Simulation summary

- Hg3AuPt2 in P4/mmm, at 3 GPa: r²SCAN+SOC average volume per atom 17.7 Å3/atom
- NaK2H2F in Cm, biaxially strained by +1.2% in the (001) plane: r²SCAN d_max from K to its first coordination shell 2.848 Å, perpendicular strain ε⊥ along the (001) normal -0.554 %
- AgScS2 in C2: DFT-LDA (remark: doubtful: it includes the strain energy of another functional's geometry) formation enthalpy -1.31 eV/atom
- Au2Ti in I4/mmm, biaxially strained by +1.2% in the (100) plane: AM05 total magnetic moment per atom 0.10 Bohr magnetons per atom
- Sn2Cd3Te5 in C2/m: rev-vdW-DF2 electronic density of states near the Fermi level (within about 0.2 eV) 0.223 states/eV per atom
- Bi2TlIn in I-42d: PET-MAD-S 1.6 (machine-learned potential) K0 35 GPa
- Cu2BeBrCl3 in Cm, biaxially strained by -0.8% in the (010) plane: HSE theoretical smallest direct gap 3.866 eV, E(ε) − E(0) 0.479 meV per atom, mean biaxial stress (tension positive) -0.412 GPa
- MgTe in F-43m, -1% uniaxial strain along [001]: HSE theoretical energy gap 3.23 eV [experiment: unstrained MgTe (zincblende, F-43m): band gap 3.4 eV (direct, low temperature)]